DFT results

DFT (PBEsol) run on Th3ZrTiN5 (Cm) finished: shear modulus μ = 103 GPa, Young modulus = 260 GPa
r2SCAN meta-GGA run on chalcopyrite BeCN2 (I-42d), (102) surface finished: surface formation energy = 2.03 J/m²